Simulation summary

[binary-encounter-Bethe (BEB) theory on Hartree-Fock orbitals with an ωB97M-V threshold] gaseous CH2FBr, name: bromofluoromethane (remark: not checked against measurements): maximum total electron-impact ionization cross section = 7.08 Å², energy of the electron-impact ionisation cross-section maximum = 78 eV
[r²SCAN on HSE06 geometries] 4H-SiC [P63mc], Fe on Si's site, 4H polytype, charge -1, spin 5/2, on the hexagonal site of Si, about C3v symmetry, nucleus: Si with 4 C at 1.85 to 1.90 Å, 3.08 Å from the atom with the most spin, mean of 3 alike: local spin population from Voronoi analysis = 0.022 electrons